WReS2Se2, sheet
functional: PBEsol
remark: doubtful
electron work function: 4.54 eV

HfSnS$_2$Se$_2$, nanosheet, uniaxial strain ε$_{yy}$ = -2%, y in-plane and ⊥ shortest lattice vector
functional: PBEsol
remark: doubtful
electron work function: 5.95 eV

HfSnSe$_4$, nanosheet, -2% uniaxial strain along the shortest lattice vector
functional: optB86b-vdW
electron work function: 5.86 eV

ZrSnSe$_2$Te$_2$, nanosheet, +4.8% uniaxial strain along the shortest lattice vector
functional: PBEsol
electron work function: 5.52 eV